Simulation summary

According to DFT (PBEsol), the band of the rock of CH3 bonded to C (mixed with the rock of CH2 bonded to two C; rock of CH2 bonded to C and Si; the lower in wavenumber of 2 such; one mode per cell) at the reacting site after the step Si-H* + Si(nPr)(OMe)3 → Si-Si(nPr)(OMe)2* + MeOH on H-terminated Si(100)-(2×1) (one H per dimer atom) (1.2 nm² cell) (remark: not checked against measurements; the product may have lower forms; rough, from few k-points) has an in-plane IR intensity per cell (x + y) of 16 km/mol. At the DFT (PBEsol) level, the band of the O-H stretch of weakly hydrogen-bonded OH bonded to Hf and Si (one mode per cell) at the reacting site after the step O-HfCl3* + N2H4 → O-HfCl2(NHNH2)* + HCl (earlier: HfCl4 binds at O-H and loses Cl as HCl) on α-cristobalite SiO2(101) with 4.9 single silanols per nm² (1.6 nm² cell) (remark: not checked against measurements; the product may have lower forms; rough, from few k-points) shows an in-plane IR intensity per cell (x + y) of 400 km/mol. According to rev-vdW-DF2, the band of the C-H stretch of CH2 bonded to C and N (the highest in wavenumber of 3 such; 2 modes per cell) at the reacting site after the step Hf(NEtMe)4 → Hf(NEtMe)3* + NEtMe* on pristine β-Si3N4(0001) (1.5 nm² cell) (remark: not checked against measurements; the product may have lower forms) has an I_IR per cell (E ⊥ surface) of 0.6 km/mol. At the DFT (PBEsol) level, the band of the Ge-H stretch of GeH bonded to three Ge (3 modes per cell) at the reacting site after the step Ge-H* + Hf(NMe2)4 → Ge-Hf(NMe2)3* + HNMe2 on H-terminated Ge(100)-(2×1) (one H per dimer atom) (1.3 nm² cell) (remark: not checked against measurements; the product may have lower forms; rough, from few k-points) shows an in-plane IR intensity per cell (x + y) of 160 km/mol.